First-principles data

| Compound | Symmetry | System | Method | Remark | Result |
|---|---|---|---|---|---|
| diamond cubic silicon | Fd-3m | hydrogen-germanium pair (H_i–Ge_Si), net spin 0 μB at charge +1 and 1 μB at charge 0 | HISS | one charge is never the lowest (negative U); this method missed its lab check | (+1/0) CTL above the VBM 1.22 eV; (+1/0) CTL below the CBM 0.20 eV |
| an extra W atom in amorphous Ru37Ta37N26 | - | relaxed from the largest voids, mean over sites | PBEsol on r²SCAN geometries | not checked against measurements; a learned potential made the glass | solution energy relative to bulk W 0.93 eV |
| bare W(110) surface | - | NH3 adsorbed on a full inhibitor layer of butanethiol (bound by BuSH → C4H9* + S* + ½ H2; 2.7 per nm²), 1.48 nm² cell | rev-vdW-DF2//r²SCAN+rVV10 | r2SCAN+rVV10 missed its lab check on layers' densities and losses; includes a rearrangement of the surface | non-dissociative adsorption energy (negative if bound) -0.31 eV |
| OH-terminated amorphous TiO2 (4.1 OH nm⁻²) | - | reaction O-H* + Ru(tmm)(CO)3 → O-Ru(CO)3(tmm·H)* (Ru(tmm)(CO)3 = tricarbonyl(trimethylenemethane)ruthenium) at a full inhibitor layer of 3-hexyne (bound by hexyne + H* → C6H11*; 2.7 per nm²), less one molecule per cell,, 1.46 nm² cell | r²SCAN+rVV10 | not checked against measurements; one patch of a glass that a learned potential made | apparent activation energy relative to the separated reactants 0.49 eV; activation energy from the adsorbed state 1.20 eV; increase in TS energy caused by the inhibitor, relative to the uninhibited surface, each at its best site 0.20 eV; energy of the adsorbed products relative to the separated reactants -0.75 eV |
| 4H-SiC(000-1) with all other surface sites terminated by H | - | reaction SiH2Cl* + H* → SiH2* + HCl(g) (elimination from an adsorbed fragment; the group's Cl leaves with the other site's H, and its Si atom bonds to that site) at two neighbouring top atoms (C-SiH2Cl and C-H), 0.98 nm² cell | r²SCAN+rVV10 | - | outward dipole moment of the cell at the transition state relative to the unreacted surface -0.61 e Å; μ_after − μ_before for the surface in this step (per cell, outward component, without any gaseous product) 0.15 e Å |
| gas-phase reaction Re(CF3)(CO)5 → Re(CO)5 + CF3 | - | - | a collision-limit estimate on CCSD(T)//PBE0-D3(BJ) | not checked against measurements | upper limit of log10 k∞ (k∞ in s⁻¹) at 200 °C -13.6; upper limit of log10 k∞ (k∞ in s⁻¹) at 300 °C -8.0; upper limit of log10 k∞ (k∞ in s⁻¹) at 400 °C -4.0 |
| monoclinic HfO2 | P21/c | interstitial Ru, charge 0 | r²SCAN | - | mean Bader charge on 4 O atoms at 2.1 Å from the defect centre -1.27 e; mean Bader charge on 2 Hf atoms at 2.5 Å from the defect centre 2.51 e; net Bader charge of one oxygen atom located 2.7 Å from the centre of the defect -1.34 e; net Bader charge of one hafnium atom located 2.8 Å from the centre of the defect 2.60 e; net Bader charge of one oxygen atom located 2.9 Å from the centre of the defect -1.35 e; net Bader charge of one hafnium atom located 2.9 Å from the centre of the defect 2.62 e |
| HexSH adsorbed on bare β-Mo2N(001) | - | coverage 0.69 per nm², intact | r²SCAN+rVV10 | the surface is metastable, as it has a lower form; at best metastable, as a reacted form is lower in r2SCAN+rVV10 | slab deformation energy 0.09 eV; deformation energy of the adsorbate 0.10 eV; interaction energy of the deformed adsorbate and surface -1.99 eV; non-local dispersion part of the adsorption energy -0.72 eV |
| CuAu-I ordered InGaAs2 | P-4m2 | interstitial Na, an ordered alloy, in the lowest form on its migration path | HSE06 | a rival form or path lies close; not checked against measurements | algebraically smallest eigenvalue of P_ij, the elastic dipole tensor, in the +1 charge state with E_F at the valence-band edge (positive if the crystal expands) 4.4 eV; intermediate principal component of the defect elastic dipole in charge state +1, Fermi energy at the valence-band maximum, positive for a defect that expands the host 7.9 eV; maximum principal elastic dipole, charge +1, E_F − E_VBM = 0 (positive for expansion) 7.9 eV |
| the gas-phase reaction HfCpH3 → HfCpH2 + H | - | - | r²SCAN-D4//PBE0-D3(BJ) | not checked against measurements | enthalpy of bond dissociation at 298 K 321.3 kJ/mol |
| clean (110)-oriented RuAl surface | - | surface Ru atom (bonded to 6 Al and 4 Ru, and to 2 C and Co of the adsorbate; 0.3 Å above the adsorbate-free surface's top heavy atom) beside reacted CoCp2 (split into C10H8Co (on Ru) and 2 × H (on Ru)), coverage 1.00 per nm² | r²SCAN on r²SCAN+rVV10 geometries | other products may be lower | Bader charge on Ru in the ground state -1.17 e; q_Bader(Ru) with the core hole (hole charge included) -1.09 e |
| Ge (Fd-3m) with In on 0.781% of the Ge sites (3.4×10²⁰ cm⁻³) | - | periodic array of neutral dopants, at the undoped r2SCAN lattice, site symmetry -43m | r²SCAN | not checked against measurements | average bond length around In 2.555 Å; shift of In away from its nominal lattice site 0.00 Å; average bond length of the replaced host atom before doping 2.458 Å |
| gaseous TaCl4(OAc)⁻ | - | doublet, anion of: (acetato)tetrachlorotantalum | ωB97X-D3(BJ) | - | distance from the Ta centre to the nearest ligand Cl atom 2.341 Å; longest centre–ligand distance r_max(Ta–Cl) 2.417 Å; distance from the tantalum centre to a ligand oxygen atom 2.178 Å; Cl-Ta-Cl bond angle (min.) 92 deg; largest Cl–Ta–Cl bond angle 174 deg; smallest angle between Ta–Cl and Ta–O bonds at the same Ta atom 87 deg |
| α-PdCl2 (110) | - | reaction Pd* + 2 Cl* + TMEDA(g) → Pd vacancy + PdCl2(TMEDA)(g) (TMEDA = tetramethylethylenediamine) at a top Pd atom (originally bonded to 4 Cl), 1.55 nm² cell | rev-vdW-DF2//r²SCAN+rVV10 | not checked against measurements | ΔE_overall per atom removed 1.43 eV |
| amorphous Si3N4 surface with 4.3 NH2 nm⁻² and 4.3 NH nm⁻² | - | reaction N-H* + Hf(NMe2)4 → N-Hf(NMe2)3* + HNMe2 (Hf(NMe2)4 = tetrakis(dimethylamido)hafnium) at a full inhibitor layer of hexafluoroacetylacetone (enol) (bound by Hhfac + NH2* → C5HO2F6* + NH3; 1.7 per nm²), less one molecule per cell,, 1.16 nm² cell | optB88-vdW//r²SCAN+rVV10 | not checked against measurements; its edge-sharing tetrahedra may be unusually reactive; one patch of a glass that a learned potential made; the slab has a lower form | apparent activation energy relative to the separated reactants -0.71 eV; activation energy from the adsorbed state 0.61 eV; increase in TS energy caused by the inhibitor, relative to the uninhibited surface, each at its best site 0.22 eV; energy of the adsorbed products relative to the separated reactants -1.52 eV; net reaction energy with reactants and products at infinite separation -0.90 eV |
| amorphous InGaZnO4 quenched at 270 K/ps | - | In atom (neighbours O at 2.07, 2.10, 2.16 and 2.17 Å; H at 1.78 Å; nearest metal Zn at 3.14 Å; 1.78 Å from the defect) at an O vacancy holding one H (charge +1; as H on metal; the missing O was bonded to 2 In, 1 Ga and 1 Zn; nearest metals In at 2.0 Å, Zn at 2.2 Å, In at 2.8 Å, Ga at 3.3 Å and Ga at 3.5 Å) | LAK on r²SCAN geometries | such values missed their lab check, which had only other elements; a learned potential made the glass; includes a lasting rearrangement of the glass; the sign means little, as η is near 1 | ¹¹⁵In C_Q -240 MHz; EFG asymmetry parameter η 0.99 |
| hydroxylated α-Al2O3(0001) (15.3 bridging OH/nm²) | - | Cl atom (in HCl, which has no bond to the surface; bonded to H; accepting an H bond from O, donating an H bond to O) of reacted PCl3 (split into Cl2P (on O) and HCl (with H from the slab, with no bond to the surface)), coverage 0.73 per nm² | HSE06 ΔSCF on r²SCAN+rVV10 geometries | not checked against measurements; other products may be lower | chemical shift ΔE_b of the chlorine 2p3/2 binding energy relative to chlorine bonded to phosphorus in PCl3 vapour -3.47 eV |
| transition state of the gas-phase reaction Si(CH3)3(NHSi(CH3)3) + Si(NH2)(OSiH3)3 → Si(CH3)3(NHSi(OSiH3)3) + Si(CH3)3(NH2) | - | singlet path; second reactant: a molecular model of an amino group on oxide; surface modeled: silicon oxynitride | ωB97X-D3(BJ) | - | incipient H–N bond distance 1.06 Å; Mayer bond order of the forming H-N bond 0.79 |
| reaction MoO2Br2(g) + 2 NH3(g) → Mo(s) + N2(g) + 2 HBr(g) + 2 H2O(g) | - | - | ωB97M(2) with measured sublimation enthalpies | the same calculation in ωB97M-V missed its lab check | ΔH_r at 298 K 1.02 eV |
| a-HfO2-coated a-InGaZn4O7 | - | O atom (bonded to 2 Zn at 2.02 to 2.12 Å, 1 Hf at 2.10 Å and 1 In at 2.34 Å; 2.7 Å from the defect's centre; 1.0 Å into the amorphous InGaZn4O7 from the interface) at an O vacancy with added F (charge +1; 0.3 Å into the amorphous InGaZn4O7 from the interface) in a stack | HSE06 ΔSCF | atoms' shifts narrowly missed their lab check; one small model of the interface | O 1s XPS peak shift toward higher binding energy from the average position inside the amorphous InGaZn4O7 before the defect is introduced -0.56 eV |
| amorphous Ga-Zn-O with Ga:Zn = 1:1 | - | Ga atom (bonded to 4 O; 3.29 Å from the defect) at an O vacancy holding one H (charge -1; as H on metal; the missing O was bonded to 1 Ga and 3 Zn; nearest metals Ga at 1.5 Å, Zn at 1.7 Å, Zn at 1.8 Å, Zn at 2.0 Å and Ga at 3.3 Å) | HSE06 on r²SCAN geometries | such values missed their lab check; a learned potential made the glass; metals trap two of the electrons, and in HSE06 such forms are almost never as stable as charge +1 | ⁷¹Ga quadrupole coupling constant (C_Q) -26.1 MHz |
| gas-phase reaction Zn(vinyl)Cl → ZnHCl + C2H2 | - | - | transition-state theory on ωB97M-V//PBE0-D3(BJ) | not checked against measurements | log10 k_uni (s⁻¹) in the high-pressure limit at 200 °C -15.2; log10 k_uni (s⁻¹) in the high-pressure limit at 300 °C -10.1; log10 k_uni (s⁻¹) in the high-pressure limit at 400 °C -6.5 |
| HfSiO4 | I41/amd | vacancy of Hf, net spin 1 μB at charge -3 and 0 μB at charge -4 | HSE06 | one charge is never the lowest (negative U) | (-3/-4) CTL above the VBM 1.96 eV; (-3/-4) CTL below the CBM 5.28 eV |
| elementary step CHNCH* + * → CHNC* + H* on Ir(111) | - | - | harmonic transition-state theory on optB88-vdW//rev-vdW-DF2 | the same calculation in rev-vdW-DF2 missed its lab check on barriers | log10 k_f(200 °C) in s⁻¹ 6.8; log10 k_f(300 °C) in s⁻¹ 7.9; log10 k_f(400 °C) in s⁻¹ 8.7; log₁₀(k_−1/s⁻¹), reverse step, per site with θ = 1 for each reacting adsorbate, T = 300 °C 7.8 |